At the DFT-r2SCAN level, the (010) facet of ordered Hf0.5Zr0.5Se2 [P21/m, no. 11] (7.9 Å thick layer) shows an ionization potential of 5.47 eV. At the DFT-r2SCAN level, the (11-20) surface of In2Ga2As3Sb [R3m] (6.4 Å film) shows an ionization potential of 5.07 eV.